Crystal & Space group & Case & Method & Remark & Result \\
\hline
aluminum nitride (AlN) & P6₃mc & cleavage along a (101̄0) plane doped with Zn at Al sites, wurtzite structure, 1.62 Zn per nm² or 1 per 4 primitive cells of the plane, neutral cell, cut between atomic planes 1.79 Å apart, with Al and N outermost on both sides & PBEsol on rescaled r2SCAN geometries & not checked against measurements; may depend on the slab's thickness & change in the relaxed work of separation per Zn atom (its segregation energy from the crystal to the new surface, negative if it embrittles) -1.45 eV; relative change in the relaxed work of separation (from the pure crystal's) -8.0 %; relaxed work of separation (both faces together) 4.32 J/m² \\
an extra Al atom in amorphous GeS2 & - & charge 0, mean over cells & r2SCAN meta-GGA & a learned potential made the glass; charge or spin leaves the guest in some cells & Bader charge of Al (at the transition state of migration) 2.03 e; net spin moment (at the transition state of migration) 1 μB; distance from Al to its nearest atom (at the transition state of migration) 2.20 Å; strain energy of the glass (at the transition state of migration) 3.96 eV \\
hydroxylated α-Al₂O₃(0001) with 15.3 bridging OH per nm² & - & reaction O-H* + SiH3Cl → O-SiH3* + HCl (first ligand exchange), 1.37 nm² cell & transition-state theory on RPBE//r2SCAN+rVV10 & r2SCAN+rVV10 missed its lab check on barriers & log10 of the rate of crossing the barrier in s⁻¹ (from the gas at 1 Torr, per free site, 100 °C) -14.3; log10 of the rate of crossing the barrier in s⁻¹ (from the gas at 1 Torr, per free site, 200 °C) -11.0; log10 of the rate of crossing the barrier in s⁻¹ (from the gas at 1 Torr, per free site, 300 °C) -8.9; log10 of the rate of crossing the barrier in s⁻¹ (from the gas at 1 Torr, per free site, 400 °C) -7.3 \\
bare Ag(111) & - & Mo atom (in ClMoO2; bonded to 2 O and Cl, and to Ag of the surface) of the adsorbed product of the step MoO2Cl2 → MoO2Cl* + Cl*, coverage 0.87 per nm² & r2SCAN ΔSCF on r2SCAN+rVV10 geometries & not checked against measurements; the product may have lower forms; less sure for a transition metal in a compound & core-level Mo 3d5/2 binding-energy shift (relative to Mo bonded to 2 O and 2 Cl in gaseous MoO2Cl2, after adding the adsorbate-free surface's work function) -5.51 eV; initial-state part of the Mo 3d5/2 shift (relative to Mo bonded to 2 O and 2 Cl in gaseous MoO2Cl2, after adding the adsorbate-free surface's work function) -1.58 eV; final-state (screening) part of the Mo 3d5/2 shift (relative to Mo bonded to 2 O and 2 Cl in gaseous MoO2Cl2, after adding the adsorbate-free surface's work function) -3.93 eV \\
rutile titanium dioxide & - & substitutional iridium on the titanium site (Ir_{Ti}), charge +1, spin 1, about D2h symmetry, nucleus: Ir with 6 O at 1.91 to 1.97 Å, part of the defect and with the most spin & DD-PBE0 on HSE06 geometries & transition-metal guests' couplings missed their lab check; much of the isotropic part may be the PAW potential's error; the PAW potential made test molecules' isotropic parts too large; the orbital term is left out, and may be large; the isotropic part lacks core polarization & isotropic ¹⁹³Ir hyperfine coupling a -70.7 MHz \\
the gas-phase dissociative ionization e⁻ + PMe2(tBu) → PMe(tBu) + CH3⁺ + 2 e⁻ & - & - & r2SCAN-D4//ωB97X-D3(BJ) & not checked against measurements & thermochemical threshold energy at 0 K 12.97 eV \\
Hf₀.₅Zr₀.₅O₂ (polar orthorhombic Pca2₁) doped with Sr on 6.25% of the cation sublattice and charge-balanced by vacancies on 3.12% of O sites & - & clamped to the polar phase's (111) plane at 0% biaxial strain, in its own lowest orientation, one quasi-random Hf15Zr15Sr2O62 cell & r2SCAN+rVV10 & - & effective coordination number of O 3.3; mean bond length of O 2.134 Å \\
restructured bare (001) surface of monoclinic ZrO₂ following exchange of 0.9 oxygen atoms per nm² for 2 F apiece & - & reaction O(surface) + F2(g) → 2 F(surface) + 1/2 O2(g), 1.07 nm² cell & r2SCAN+rVV10 & not checked against measurements; a rebuilt layer, which a real surface needn't reach & mean reaction energy (from zero up to this coverage) -6.22 eV \\
zinc-blende ZnSe & F-43m & Al on Zn's site next to interstitial H, charge 0, C3v symmetry, local vibrational mode: the highest of 3, mainly a stretch of Al-H & PBEsol at r2SCAN's lattice & - & harmonic wavenumber (64-site cell, one k-point) 1611 cm-1 \\
the reaction Ni(CH3N(CH3)CH2C(CH3)O)(dmap)* → Ni(dmap)* + CH3N(CH3)CH2C(CH3)O* on Ni(111) & - & dmap: 1-dimethylamino-2-propoxide & RPBE//rev-vdW-DF2 & no saddle was found on the path & energy of the proposed path's top above the adsorbed reactant 0.49 eV \\
a-InGaZnO (In:Ga:Zn = 5:1:6) & - & O atom (bonded to 1 In and 2 Zn; 3.33 Å from the defect) at an O vacancy (charge +2; the missing O was bonded to 2 In and 2 Zn; nearest metals Zn at 2.2 Å, In at 2.2 Å, Zn at 2.6 Å, In at 2.6 Å and Ga at 3.3 Å) & HSE06 on r2SCAN geometries & such values missed their lab check; a learned potential made the glass & quadrupole coupling C_Q of ¹⁷O 5.61 MHz \\
bare monoclinic HfO2(001) & - & surface Hf atom (bonded to 4 O, and to C of the adsorbate; 0.8 Å below the adsorbate-free surface's top heavy atom) beside reacted AlEt3 (split into C4H10Al (on Hf and O) and C2H5 (on Hf)), coverage 0.95 per nm² & HSE06 ΔSCF on r2SCAN+rVV10 geometries & its lab check passed, but had no case like this; the surface is metastable, as it has a lower form; other products may be lower; less sure for a transition metal in a compound & core-level Hf 4f7/2 binding-energy shift (relative to the substrate's own line) -0.35 eV \\